First-principles data

At the PBEsol+DMFT level, B11 TiAu (-1% (001) biaxial strain) shows a largest lasting moment of a d shell in the paramagnet of 0.109 μB, a largest instantaneous moment of a d shell of 1.655 μB and a mass enhancement of the quasiparticles of 1.145.
According to GGA-PBEsol, MnCuCoAl (F-43m) has an elastic constant C12 of 152.6 GPa, an elastic constant C44 of 131.9 GPa, a largest spin moment on one atom of 3.029 μB, a Poisson's ratio (Hill average) of 0.334, a longitudinal speed of sound in a polycrystal of 5.850 km/s and a transverse speed of sound in a polycrystal of 2.919 km/s.
At the HSE06 hybrid DFT level, Pb₃O₄ (P2₁/c) shows a theoretical smallest direct gap of 2.930 eV.
At the r2SCAN+SOC level, W2O5 (C2/c) shows a density of states within about 0.4 eV of the Fermi level of 0.347 states/eV per atom.